Computed values

zinc-blende gallium arsenide, C substitutional on As adjacent to Li in an interstitial position, charge 0, atom: C with 4 Ga at 2.08 to 2.10 Å and 1 Li at 2.21 Å, part of the defect by r²SCAN ΔSCF (remark: such values missed their lab check; one k-point can split like atoms by about 0.3 eV) => C 1s core-level binding energy shift relative to substitutional C on the As site in charge state -1 0.48 eV, initial-state term of ΔE<sub>B</sub>(C 1s) (reference: C on the As site, defect charge -1) 0.52 eV, C 1s XPS shift due to final-state effects (referenced to carbon substituting for arsenic in the -1 charge state) -0.04 eV
gaseous acetonitrile (MeCN), C atom (bonded to N and C), isolated molecule by CCSD(T) with a fixed core hole on r²SCAN+rVV10 geometries => shift in C 1s core ionisation energy relative to carbon attached to 4 H in CH<sub>4</sub> gas 1.94 eV
β-Si<sub>3</sub>N<sub>4</sub> (0001) surface without adsorbates, C atom (bonded to 3 F and C; one of 2 alike) of intact adsorbed hexafluoroacetylacetone (enol), coverage 0.67 per nm² by HSE06 ΔSCF on r²SCAN+rVV10 geometries (remark: not checked against measurements; the surface is metastable, as it has a lower form; at best metastable, as a reacted form is lower) => C 1s core-level shift relative to C bonded to 3 F and C in gas-phase Hhfac, averaged over 2 such atoms -1.37 eV
hydroxyl-covered monoclinic HfO<sub>2</sub>(-111) with OH densities of 2.3 nm⁻² (terminal) and 2.3 nm⁻² (bridging), C atom (bonded to 2 H and 2 F) of intact adsorbed CH2F2, coverage 0.76 per nm² by PBEsol ΔSCF on r²SCAN+rVV10 geometries (remark: not checked against measurements; less sure, as electrons probably drifted into a level that the hole pulls down) => ΔBE(C 1s) vs. C bonded to 2 H and 2 F in CH<sub>2</sub>F<sub>2</sub>(g) -1.26 eV